Computed values

formula, symmetry, system, functional, remark, result
Al4InP2Sb3, Imm2, under uniaxial strain of +1.5% in the [001] direction, WC, -, calculated E_gap 0.7 eV
TiVO4, I41md, under uniaxial strain of +1% in the [100] direction, DFT (r2SCAN), -, V/N 10 A^3/atom
Mn3Co4Pb, P4/mmm, on the lattice of Mn3Co4Ge, DFT (PBEsol), -, density of states within about 0.2 eV of the Fermi energy 0.650 states/eV per atom; spin polarization around the Fermi energy 89.51 %; largest atomic spin magnetic moment 2.924 Bohr magnetons
Tl2TeO2F4, I4/m, -, DFT (r2SCAN), -, calculated lowest direct bandgap 3.209 eV
C2H6Zn, P21/c, 8 GPa, PET-OMat-S+D3(BJ) (machine-learned potential), -, lowest zone-centre optic mode frequency (negative when imaginary) 77.84 cm^-1
TaNb2MoS8, Pmm2, 1.5 GPa, r2SCAN+D3(BJ), -, V/N 19 A^3/atom
Mg2As2O7, P-1, -, DFT (r2SCAN), -, me* 0.43 m_0
C12H8Br2AgN4, P-1, fixed C12H8Br2CuN4 cell, MS-B86bl, "doubtful: a missing or small moment may come from starting with too little spin, or none", calculated E_gap 0.0 eV
Nb6Cr2Sn, Imm2, "biaxial ε∥ = +3%, (001) plane", PET-MAD-S 1.6 (machine-learned potential), -, strain energy 19.64 meV/atom; average in-plane stress (tensile positive) 6.039 GPa
Mg2HgZnTe4, R3m, -, DFT (r2SCAN), -, me* 0.11 m_0
Hf2InTe4, P2/m, -, hybrid DFT (HSE06), -, Debye temperature ΘD from the average sound velocity 161.7 K
TiSn3SSe7, P3m1, "biaxial ε∥ = +1.5%, (0001) plane", HSE06+D3, -, calculated lowest direct bandgap 1.052 eV; strain energy 5.013 meV/atom; average in-plane stress (tensile positive) 1.959 GPa
B2 RhAl, Pm-3m, "biaxial ε∥ = -1.5%, (001) plane", AM05, -, density of states within about 0.2 eV of the Fermi energy 0.313 states/eV per atom; average Fermi velocity 5.272 10⁵ m/s; strain energy 6.373 meV/atom; average in-plane stress (tensile positive) -4.629 GPa
RbCdSbCl6, P312, +2.4% biaxial strain in the (0001) plane, DFT (PBEsol), -, strain energy 3.205 meV/atom; average in-plane stress (tensile positive) 0.707 GPa
Hg3ZnTe4, Amm2, -, Stillinger-Weber (force field), -, V/N 32 A^3/atom
C10H14O4Pt, P-1, 4 GPa, r2SCAN+D3(BJ), without LO-TO splitting, maximum zone-center phonon frequency (no LO-TO splitting) 3238 cm^-1